At the HSE06 (VASP, on relaxed structures, arrangements: 3) level, the F hop via Si³⁺-O-Si⁴⁺ at the Si(111)–SiO₂ interface (model A, crossing site 22, ∠Si-O-Si = 141°, ε = -2.4%, q = -1) shows a ΔE_f referenced to the atom in the Si crystal and the host at the same charge q of -3.04 eV.
At the hybrid DFT (HSE06) level, the P defect of charge +1 migrating via a 123° Si⁴⁺-O-Si⁴⁺ linkage (across linkage 3) in model A of the amorphous SiO₂ network shows a ΔE_f referenced to the atom in the Si crystal and the host at the same charge q of -1.51 eV.